formula; system; theory; remark; electron energy at the peak of the ionization cross section [eV]
gaseous (CH2SiCl2)2; name: 1,1,3,3-tetrachloro-1,3-disilacyclobutane; binary-encounter-Bethe (BEB) theory on Hartree-Fock orbitals with an ωB97M-V threshold; not checked against measurements; 72